DFT results

Within transition-state theory on HSE06-D3(BJ)//r2SCAN+rVV10, the reaction O-H* + HfCp2Cl2 → O-Hf(C5H5)Cl2* + CpH (HfCp2Cl2 = dichlorobis(cyclopentadienyl)hafnium) at a full inhibitor layer of acetic acid (bound by AcOH + OH* → C2H3O2* + H2O; 3.4 per nm²) on a-SiO₂ (4.1 OH/nm²) (surface cell area 1.45 nm², p = 10 Pa) (remark: not checked against measurements; a spectator ligand has slipped on or left its metal; one patch of a glass that a learned potential made; the slab has a lower form; with estimated vibrations) is found to have a log10(r_net / s⁻¹) per site at 150 °C, competing reactions neglected of -35.0, a log10(r_net / s⁻¹) per site at 250 °C, competing reactions neglected of -28.9 and a log10(r_net / s⁻¹) per site at 350 °C, competing reactions neglected of -24.8.

Within transition-state theory on rev-vdW-DF2//r2SCAN+rVV10, the reaction imidazole → N2C3H3* + H* (by N-H scission) on bare W(110) surface (surface cell area 1.13 nm², p = 10 Pa) (remark: this method missed its lab check on sticking probabilities; assumes that the H is carried off; with estimated vibrations) is found to have a log10(r_net / s⁻¹) per site at 150 °C, competing reactions neglected of 2.4, a log10(r_net / s⁻¹) per site at 250 °C, competing reactions neglected of 4.2, a log10(r_net / s⁻¹) per site at 350 °C, competing reactions neglected of 4.4 and a log10(r_net / s⁻¹) per site at 450 °C, competing reactions neglected of 4.4.

The reaction C4H7O* + H2 → butanal + H* at a full inhibitor layer of butanal (bound by butanal → C4H7O* + ½ H2; 3.8 per nm²) on bare Ru(0001) (1.57 nm² cell, gas at 10 Pa) was studied in transition-state theory on rev-vdW-DF2//r2SCAN+rVV10 (remark: r2SCAN+rVV10 missed its lab check on layers' densities and losses; includes a rearrangement of the surface; the adsorbed molecule has a nearly broken bond; the loss may only thin the layer; with estimated vibrations), where its log10(r_net / s⁻¹) per site at 150 °C, competing reactions neglected equals -0.6, its log10(r_net / s⁻¹) per site at 250 °C, competing reactions neglected equals 1.1, its log10(r_net / s⁻¹) per site at 350 °C, competing reactions neglected equals 2.2 and its log10(r_net / s⁻¹) per site at 450 °C, competing reactions neglected equals 2.9.

The reaction RuO4 → Ru* + O* + O* + O* + O* on bare Mo(110) surface (surface cell area 1.12 nm², p = 10 Pa) was studied in transition-state theory on rev-vdW-DF2//r2SCAN+rVV10 (remark: this method missed its lab check on sticking probabilities), where its log10(r_net / s⁻¹) per site at 150 °C, competing reactions neglected equals -17.4, its log10(r_net / s⁻¹) per site at 250 °C, competing reactions neglected equals -11.4, its log10(r_net / s⁻¹) per site at 350 °C, competing reactions neglected equals -7.4 and its log10(r_net / s⁻¹) per site at 450 °C, competing reactions neglected equals -4.4.

The reaction O-H* + Si(nPr)(OMe)3 → O-Si(nPr)(OMe)2* + MeOH (Si(nPr)(OMe)3 = trimethoxy(propyl)silane) on a-TiO₂ (4.1 OH/nm²) (surface cell area 1.46 nm², p = 10 Pa) was studied in transition-state theory on ωB97M-V//r2SCAN+rVV10 (remark: r2SCAN+rVV10 missed its lab check on sticking probabilities; one patch of a glass that a learned potential made; the saddle covers only part of the step; the saddle may be that of another motion; with estimated vibrations), where its log10(r_net / s⁻¹) per site at 150 °C, competing reactions neglected equals 3.5, its log10(r_net / s⁻¹) per site at 250 °C, competing reactions neglected equals 1.9, its log10(r_net / s⁻¹) per site at 350 °C, competing reactions neglected equals 0.7 and its log10(r_net / s⁻¹) per site at 450 °C, competing reactions neglected equals -0.1.

Within transition-state theory on optB88-vdW//r2SCAN+rVV10, the reaction HfCl4 → HfCl4* (between the inhibitors) at a full inhibitor layer of butanal (bound by butanal → C4H7O* + ½ H2; 5.6 per nm²), less one molecule per cell, on bare TiN(100) surface (surface cell area 1.78 nm², p = 10 Pa) (remark: not checked against measurements; from a constrained structure, not a true saddle; the top may be a constrained point on the way into the layer; with estimated vibrations) is found to have a log10(r_net / s⁻¹) per site at 150 °C, competing reactions neglected of 2.6, a log10(r_net / s⁻¹) per site at 250 °C, competing reactions neglected of 1.9 and a log10(r_net / s⁻¹) per site at 350 °C, competing reactions neglected of 0.9.

Within transition-state theory on ωB97M-V//r2SCAN+rVV10, the reaction O-H* + Hf(NMe2)4 → O-Hf(NMe2)3* + HNMe2 (Hf(NMe2)4 = tetrakis(dimethylamido)hafnium) at a full inhibitor layer of aniline (bound by aniline + OH* → C6H6N* + H2O; 2.3 per nm²) on hydroxylated monoclinic ZrO2(-111), with 4.5 bridging OH per nm² (1.33 nm² cell, gas at 10 Pa) (remark: not checked against measurements; from a constrained structure, not a true saddle; the top may be a constrained point on the way into the layer; with estimated vibrations) is found to have a log10(r_net / s⁻¹) per site at 150 °C, competing reactions neglected of 2.2, a log10(r_net / s⁻¹) per site at 250 °C, competing reactions neglected of 1.2 and a log10(r_net / s⁻¹) per site at 350 °C, competing reactions neglected of 0.5.

The reaction C3H9OSi* + H2O → C3H10OSi + OH* at a full inhibitor layer of hexamethyldisilazane (bound by SiMe3(NHSiMe3) + H* → SiC3H9* + SiC3H11N; 2.5 per nm²) on a-HfO₂ (6.7 OH/nm²) (surface cell area 1.19 nm², p = 10 Pa) was studied in transition-state theory on HSE06-D3(BJ)//r2SCAN+rVV10 (remark: r2SCAN+rVV10 missed its lab check on layers' densities and losses; one patch of a glass that a learned potential made), where its log10(r_net / s⁻¹) per site at 150 °C, competing reactions neglected equals -1.7, its log10(r_net / s⁻¹) per site at 250 °C, competing reactions neglected equals -1.3, its log10(r_net / s⁻¹) per site at 350 °C, competing reactions neglected equals -1.0 and its log10(r_net / s⁻¹) per site at 450 °C, competing reactions neglected equals -0.8.